Computed values

Q: What does HSE06 hybrid DFT give for LaRhGa (C2/m) (remark: doubtful: it includes the strain energy of another functional's geometry)?
A: The enthalpy of formation is -0.90 eV/atom.

Q: What does optB88-vdW give for RuPdGaAl (F-43m)?
A: The enthalpy of formation is -0.57 eV/atom.

Task: estimate the r2SCAN meta-GGA result for Fe₂Zn₂Ge (P-3m1).
Answer: enthalpy of formation 0.08 eV/atom

Task: estimate the r2SCAN+SOC result for Hf₃ScTi₄Sb₄ (I4mm).
Answer: enthalpy of formation -0.65 eV/atom